Simulation summary

Calculations on a (100)-oriented surface of LiNiPtSb in P4/nmm, No. 129 (NM calculation) with PBEsol yield a surface energy per unit area of 0.89 J/m2.
Calculations on a (101̄0)-oriented surface of wurtzite MgTe with r2SCAN+rVV10 yield a surface energy per unit area of 0.43 J/m2.